Calculated properties

compound, symmetry, system, functional, remark, result
alpha-Ga2O3, R-3c, "+3% biaxial strain in the (10-10) plane, other dimensions held", PET-OMAD-S (machine-learned potential), -, strain-induced change in total energy 24.20 meV per atom; avg. in-plane stress (+ = tension) 12.34 GPa
NaRa2O6Br, "Fm-3m, #225", "(001)-plane biaxial strain: -1.5%, cell clamped out of plane", PET-MAD-S 1.6+D3(BJ) (machine-learned potential), -, strain-induced change in total energy 4.126 meV per atom; avg. in-plane stress (+ = tension) -3.264 GPa
33R-SiC, -, +0.5% isotropic strain within the (11-20) plane, r2SCAN, -, strain-induced change in total energy 0.922 meV per atom; avg. in-plane stress (+ = tension) 2.842 GPa
alpha′-Ag3In, "Pm-3m, #221", "ε_[111] = -0.5%, uniaxial", BEEF-vdW, "doubtful: the k-mesh, or the interpolation on it, may be too coarse", strain-induced change in total energy 0.007 meV per atom; uniaxial normal stress (compression negative) -0.122 GPa
AlBP2, "Pmn21, #31", "+2.25% uniaxial deformation along [100], cell otherwise fixed", PET-OMat-S (machine-learned potential), -, strain-induced change in total energy 4.891 meV per atom; uniaxial normal stress (compression negative) 4.313 GPa
NaYO2, "P63/mmc, #194", "ε_[11-20] = +2%, uniaxial", r2SCAN+SOC, -, strain-induced change in total energy 3.517 meV per atom; uniaxial normal stress (compression negative) 3.982 GPa
InSb-I, -, "ε_[110] = +1.2%, uniaxial", GAM, -, strain-induced change in total energy 0.693 meV per atom; uniaxial normal stress (compression negative) 0.542 GPa
LaCO3F, "P-62m, #189", "+2.4% shear, axes [0001] and [11-20]", r2SCAN, -, strain-induced change in total energy 0.837 meV per atom; shear stress component 0.894 GPa
Sr2Ru4Si2AsP, "Amm2, #38", "ε_[010] = -3%, uniaxial", HSE06, doubtful, strain-induced change in total energy 14.58 meV per atom
2H delafossite YCuO2, -, "ε_[0001] = +1.6%, uniaxial", PBEsol+U, -, strain-induced change in total energy 2.471 meV per atom; uniaxial normal stress (compression negative) 3.494 GPa
Mg2GeO4, "Fd-3m, #227", +2% isotropic strain within the (001) plane, r2SCAN, -, strain-induced change in total energy 7.546 meV per atom; avg. in-plane stress (+ = tension) 5.848 GPa
InGa2AsSb2, P3m1, -3% biaxial strain in the (10-10) plane, HSE06, -, strain-induced change in total energy 17.68 meV per atom; avg. in-plane stress (+ = tension) -3.415 GPa
SnS2, "Fd-3m, #227", "+1.8% shear, axes [001] and [110]", MACE-MPA-0 (machine-learned potential), -, strain-induced change in total energy 0.816 meV per atom; shear stress component 0.610 GPa
Be5Pt, "F-43m, #216", "(001)-plane biaxial strain: -3.6%, cell clamped out of plane", PBEsol, -, strain-induced change in total energy 37.22 meV per atom; avg. in-plane stress (+ = tension) -20.05 GPa
Zr8AgAuIn2, "C2/m, #12", +3% isotropic strain within the (001) plane, PET-MAD-S 1.6 (machine-learned potential), -, strain-induced change in total energy 1.570 meV per atom; avg. in-plane stress (+ = tension) 0.349 GPa
Ruddlesden-Popper Ba2SnO4, "I4/mmm, #139", +1.6% isotropic strain within the (001) plane, PET-OMat-S (machine-learned potential), -, strain-induced change in total energy 4.384 meV per atom; avg. in-plane stress (+ = tension) 2.502 GPa